With HSE06 hybrid DFT, we obtain for BeZnSi<sub>2</sub>P<sub>4</sub> [I-4] an electronic permittivity of 8.65, a refractive index of 2.94, a birefringence of 0.024, a reflectance below the gap of 0.243 and an electronic polarisability of 24.4 Å³ per formula unit.

With HSE06 hybrid DFT, we obtain for Zr<sub>3</sub>O<sub>3</sub>N<sub>2</sub> [Cmc2<sub>1</sub>] an electronic permittivity of 5.06, a refractive index of 2.25, a birefringence of 0.131, a reflectance below the gap of 0.148 and an electronic polarisability of 15.8 Å³ per formula unit.

Calculations on stillwellite (CeSiBO<sub>5</sub>) [P3<sub>1</sub>] with r²SCAN+U and HSE06 yield an electronic permittivity of 3.19, an ionic permittivity of 7.50, a refractive index of 1.79, a birefringence of 0.012, a reflectance below the gap of 0.079 and an electronic polarisability of 9.15 Å³ per formula unit.

With r2SCAN meta-GGA, we obtain for Tb<sub>2</sub>Ti<sub>2</sub>O<sub>5</sub>S<sub>2</sub> [I4/mmm] an electronic permittivity of 6.19, an ionic permittivity of 29.7, a refractive index of 2.49, a birefringence of 0.027, a reflectance below the gap of 0.182 and an electronic polarisability of 24.8 Å³ per formula unit.

Calculations on CuCo2(AsO4)2 [P-1] with HSE06 hybrid DFT yield an electronic permittivity of 3.46, a refractive index of 1.86, a birefringence of 0.115, a reflectance below the gap of 0.090 and an electronic polarisability of 16.8 Å³ per formula unit.

Calculations on nickel iridium fluoride (NiIrF<sub>6</sub>) [R-3] with r²SCAN+U and HSE06 yield an electronic permittivity of 2.85, an ionic permittivity of 1.90, a refractive index of 1.69, a birefringence of 0.032, a reflectance below the gap of 0.065 and an electronic polarisability of 8.82 Å³ per formula unit.

Calculations on Ca<sub>4</sub>Ti<sub>4</sub>GeSi<sub>3</sub>O<sub>20</sub> [P1] with r2SCAN meta-GGA yield an electronic permittivity of 4.15, an ionic permittivity of 59.7, a refractive index of 2.04, a birefringence of 0.204, a reflectance below the gap of 0.117 and an electronic polarisability of 45.6 Å³ per formula unit.

With HSE06 hybrid DFT, we obtain for Sr2MnAs2 [Cmc21] an electronic permittivity of 7.89, a refractive index of 2.81, a birefringence of 0.097, a reflectance below the gap of 0.225 and an electronic polarisability of 22.9 Å³ per formula unit.

With r²SCAN and r²SCAN+rVV10, we obtain for AgZnGaTe3 [Cm] an electronic permittivity of 9.46, an ionic permittivity of 2.30, a refractive index of 3.08, a birefringence of 0.030, a reflectance below the gap of 0.259 and an electronic polarisability of 31.2 Å³ per formula unit.

With HSE06 hybrid DFT, we obtain for tokyoite (Ba<sub>2</sub>MnV<sub>2</sub>O<sub>8</sub>(OH)) an electronic permittivity of 3.72, a refractive index of 1.93, a birefringence of 0.089, a reflectance below the gap of 0.100 and an electronic polarisability of 23.3 Å³ per formula unit.

With HSE06 hybrid DFT, we obtain for calcium copper oxide (CaCu<sub>2</sub>O<sub>4</sub>) [I4<sub>1</sub>/a] an electronic permittivity of 6.44, a refractive index of 2.54, a birefringence of 0.589, a reflectance below the gap of 0.189 and an electronic polarisability of 11.8 Å³ per formula unit.

With HSE06 hybrid DFT, we obtain for barium silver scandium telluride (BaAgScTe<sub>3</sub>) [P2<sub>1</sub>/m] an electronic permittivity of 8.10, a refractive index of 2.85, a birefringence of 0.257, a reflectance below the gap of 0.230 and an electronic polarisability of 31.2 Å³ per formula unit.

With HSE06 hybrid DFT, we obtain for CaBi<sub>2</sub>S<sub>2</sub>F<sub>4</sub> [I4/mmm] an electronic permittivity of 7.40, a refractive index of 2.72, a birefringence of 0.988, a reflectance below the gap of 0.214 and an electronic polarisability of 24.1 Å³ per formula unit.

With r²SCAN and HSE06, we obtain for zinc iridium fluoride (ZnIrF<sub>6</sub>) [P-31c] an electronic permittivity of 2.68, an ionic permittivity of 3.12, a refractive index of 1.64, a birefringence of 0.033, a reflectance below the gap of 0.058 and an electronic polarisability of 8.40 Å³ per formula unit.

Calculations on La2GeWO8 [I-4] with HSE06 hybrid DFT yield an electronic permittivity of 3.91, a refractive index of 1.98, a birefringence of 0.031, a reflectance below the gap of 0.108 and an electronic polarisability of 19.3 Å³ per formula unit.

With HSE06 hybrid DFT, we obtain for zinc beryllium selenide (ZnBeSe<sub>2</sub>) [Pna2<sub>1</sub>] an electronic permittivity of 5.81, a refractive index of 2.41, a birefringence of 0.035, a reflectance below the gap of 0.171 and an electronic polarisability of 11.6 Å³ per formula unit.

With HSE06 hybrid DFT, we obtain for CsSbS<sub>2</sub> [P2<sub>1</sub>/c] an electronic permittivity of 5.08, a refractive index of 2.25, a birefringence of 0.416, a reflectance below the gap of 0.148 and an electronic polarisability of 17.7 Å³ per formula unit.

Calculations on 4H-ZnS with r2SCAN meta-GGA yield an electronic permittivity of 5.41, an ionic permittivity of 3.06, a refractive index of 2.33, a birefringence of 0.012, a reflectance below the gap of 0.159 and an electronic polarisability of 5.56 Å³ per formula unit. When ZnS (phase not stated) is measured, the electronic permittivity is 5.14 (298 K) and the refractive index is 2.37 (single value). When ZnS (wurtzite, P63mc) is measured, the size of the birefringence is 0.004 (single crystal, at 1400 nm).

With HSE06 hybrid DFT, we obtain for silver zinc aluminum sulfide (AgZn<sub>2</sub>AlS<sub>4</sub>) [I-42m] an electronic permittivity of 5.12, a refractive index of 2.26, a birefringence of 0.029, a reflectance below the gap of 0.150 and an electronic polarisability of 22.5 Å³ per formula unit.

Calculations on manganese zirconium selenide (MnZrSe<sub>3</sub>) [P2<sub>1</sub>/m] with HSE06 hybrid DFT yield an electronic permittivity of 10.2, a refractive index of 3.20, a birefringence of 0.548, a reflectance below the gap of 0.274 and an electronic polarisability of 21.0 Å³ per formula unit.

With HSE06 hybrid DFT, we obtain for indium tin sulfide (In<sub>4</sub>SnS<sub>8</sub>) [R3m] an electronic permittivity of 6.23, a refractive index of 2.50, a birefringence of 0.045, a reflectance below the gap of 0.183 and an electronic polarisability of 46.9 Å³ per formula unit.

With HSE06 hybrid DFT, we obtain for Au<sub>3</sub>Sb<sub>2</sub>F<sub>18</sub> [P2<sub>1</sub>/c] an electronic permittivity of 2.61, a refractive index of 1.62, a birefringence of 0.163, a reflectance below the gap of 0.055 and an electronic polarisability of 26.7 Å³ per formula unit.

Calculations on MgSb<sub>2</sub>F<sub>12</sub> [C2] with HSE06 hybrid DFT yield an electronic permittivity of 2.08, a refractive index of 1.44, a birefringence of 0.007, a reflectance below the gap of 0.033 and an electronic polarisability of 11.9 Å³ per formula unit.

Calculations on RbCrO3Cl [P21/c] with r2SCAN meta-GGA yield an electronic permittivity of 2.68, an ionic permittivity of 2.53, a refractive index of 1.64, a birefringence of 0.036, a reflectance below the gap of 0.058 and an electronic polarisability of 10.5 Å³ per formula unit.

Calculations on rubidium gold antimonide (Rb<sub>3</sub>Au<sub>3</sub>Sb<sub>2</sub>) [R-3m] with HSE06 hybrid DFT yield an electronic permittivity of 7.61, a refractive index of 2.76, a birefringence of 0.227, a reflectance below the gap of 0.219 and an electronic polarisability of 42.4 Å³ per formula unit.

With HSE06 hybrid DFT, we obtain for α-PbSnF<sub>4</sub> [P4/nmm] an electronic permittivity of 3.55, a refractive index of 1.88, a birefringence of 0.081, a reflectance below the gap of 0.094 and an electronic polarisability of 10.3 Å³ per formula unit.

With r2SCAN meta-GGA, we obtain for SrSn(PO<sub>4</sub>)<sub>2</sub> [C2/m] (remark: has imaginary modes) an electronic permittivity of 2.77, a refractive index of 1.66, a birefringence of 0.026, a reflectance below the gap of 0.062, an electronic polarisability of 14.2 Å³ per formula unit and a highest polar longitudinal frequency of 1214 cm-1.

Calculations on Sm<sub>2</sub>Cu(SO<sub>4</sub>)<sub>2</sub>(TeO<sub>3</sub>)<sub>2</sub> [P-1] with HSE06 hybrid DFT yield an electronic permittivity of 3.28, a refractive index of 1.81, a birefringence of 0.113, a reflectance below the gap of 0.083 and an electronic polarisability of 29.9 Å³ per formula unit.

Calculations on lead oxide (Pb<sub>3</sub>O<sub>4</sub>) [Pbam] with r2SCAN meta-GGA yield an electronic permittivity of 5.91, an ionic permittivity of 17.0, a refractive index of 2.43, a birefringence of 0.189, a reflectance below the gap of 0.174 and an electronic polarisability of 17.7 Å³ per formula unit. As measured, Pb3O4 (minium, P42/mbc) has a refractive index of 2.4 (at 589 nm). As measured, Pb3O4 (tetragonal, P42/mbc) has a size of the birefringence of 0.01 (at 589 nm).

With r²SCAN+U and PBEsol+U, we obtain for Y5V2O12 [C2/m] (remark: has imaginary modes) an electronic permittivity of 6.68, a refractive index of 2.58, a birefringence of 1.061, a reflectance below the gap of 0.195, an electronic polarisability of 37.7 Å³ per formula unit and a highest polar longitudinal frequency of 747 cm-1.

With r2SCAN meta-GGA, we obtain for zinc molybdenum oxide (ZnMoO<sub>4</sub>) [P2<sub>1</sub>/c] an electronic permittivity of 3.69, an ionic permittivity of 5.12, a refractive index of 1.92, a birefringence of 0.046, a reflectance below the gap of 0.099 and an electronic polarisability of 9.44 Å³ per formula unit.

With r²SCAN+U and HSE06, we obtain for nickel vanadium oxide (NiV<sub>2</sub>O<sub>6</sub>) [P-31m] (remark: has imaginary modes) an electronic permittivity of 7.85, a refractive index of 2.80, a birefringence of 0.676, a reflectance below the gap of 0.225, an electronic polarisability of 14.6 Å³ per formula unit and a highest polar longitudinal frequency of 776 cm-1.